DFT results

We ran HSE06 on CsNdZnTe3 (Cmcm) (remark: 4f levels left out) and found that its computed E_g (direct) is 2.07 eV.

When HfAuAl (P3m1) is calculated with r2SCAN, the mean atomic volume is 19.4 Å³/atom.

When K2Sr2W3O12 (C222) is calculated with r2SCAN, the formation energy per atom is -2.62 eV per atom.

When K2AgFeF6 (Fm-3m) is calculated with r2SCAN, the ρ is 3.76 g/cm3, the energy above the convex hull of competing phases is 17 meV atom⁻¹ and the cohesive energy (E_coh) is 3.99 eV per atom.

When Re3Al2 (I4/mmm) is calculated with r2SCAN, the mean atomic volume is 14.2 Å³/atom.

We ran a study of an altermagnet's splitting in HSE06 (with r2SCAN's k-mesh correction) on KCuMnO3 (C2/c) (remark: from a coarse k-mesh) and found that its average altermagnetic splitting ⟨ΔE⟩ from HSE06 is 0.177 eV.

When MgZnSe2 (I-42d) is calculated with HSE06, the computed E_g (direct) is 3.01 eV.

When RuIr (P-6m2) is calculated with r2SCAN, the shear modulus G is 176 GPa and the modulus of elasticity in tension is 455 GPa.

We ran HSE06 on BaLuCuTe2S (Cmcm) and found that its computed band gap is 1.31 eV.

We ran PBE on NaCu3O2 (Ibam) and found that its ρ is 5.12 g/cm3, its energy above the convex hull of competing phases is 31 meV atom⁻¹ and its cohesive energy (E_coh) is 3.65 eV per atom.

When NaHoF4 (P4/nbm) is calculated with r2SCAN+rVV10, the mean atomic volume is 12.7 Å³/atom.

We ran r2SCAN on ScCu4Be (R3m) and found that its formation energy per atom is -0.21 eV per atom.

When RbYTeS (P-3m1) is calculated with HSE06, the computed E_g (direct) is 2.35 eV.

When MnBr2 (P-3m1) is measured, the formation enthalpy is -92 kcal/mol (298 K, from Mn(s) and liquid Br2, evaluated from literature data). We ran r2SCAN+U on MnBr2 (C2/m) and found that its formation energy per atom is -1.24 eV per atom.

When Cs2Te3 (Cmc21) is calculated with r2SCAN, the mean atomic volume is 47.0 Å³/atom.

We ran PBEsol against the same mixture on LaCo3Ni2 (P6/mmm) (compare: mixture) and found that its PBEsol decomposition energy ΔE_decomp (compound minus competing-phase mixture) is 79 meV atom⁻¹.

When KMnCrBr6 (Pc) is calculated with r2SCAN+U, the formation energy per atom is -1.21 eV per atom.

We ran r2SCAN+U on SrNiF5 (C2/c) and found that its mean atomic volume is 15.2 Å³/atom.

When MgTiO (P3m1) is calculated with r2SCAN+rVV10, the mean atomic volume is 12.3 Å³/atom.

We ran r2SCAN+D3 on Rb2CuAuCl6 (I4/mmm) and found that its computed band gap is 0.22 eV.

When LaB6 (Pm-3m) is measured, the formation enthalpy is -400.4 kJ/mol (298 K, solution calorimetry in Pt). We ran PBE on LaB6 (Pm-3m) and found that its formation energy per atom is -0.56 eV per atom.

We ran r2SCAN on ScFeRu3Si3 (R-3m) and found that its ρ is 7.99 g/cm3, its energy above the convex hull of competing phases is 137 meV atom⁻¹, its cohesive energy (E_coh) is 5.78 eV per atom and its DOS at E_F is 0.23 per eV per atom.

We ran r2SCAN+U fit to orders on PbNi2F6 (Fm-3m) and found that its magnon bandwidth from energy mapping is 78 meV, its Curie-Weiss temperature from energy mapping is -330 K, its magnon velocity from energy mapping is 27.2 km/s and its mean-field Néel temperature T_N from energy mapping is 306 K.

We ran r2SCAN on EuCu4Al8 (I4/mmm) and found that its total magnetic moment per atom is 0.00 μB per atom.